r²SCAN predicts that DySe [Fm-3m] has a real permittivity ε′ at 633 nm of -6.1 and an imaginary relative permittivity (2nk) at 633 nm of 2.0.